Within GGA-PBEsol, orthorhombic TiMoP (Pmn2_1, orthorhombic) (+1.2% equibiaxial strain in (001)) is found to have a maximum first-shell Ti–neighbour separation r_max of 2.785 angstrom and an ε⊥ (normal to the (001) plane) of -0.836 %.
Within GGA-PBE, tetragonal SnSi4Ge5 (I-4m2, tetragonal) (-2.4% equibiaxial strain in (001)) is found to have a lattice parameter a of 3.945 angstrom, a c-axis length of 29.11 angstrom, a mass density of 4.356 g/cm³, a ⟨dNN⟩ of 2.432 angstrom, a min. Ge–1NN distance of 2.407 angstrom and a maximum first-shell Ge–neighbour separation r_max of 2.597 angstrom.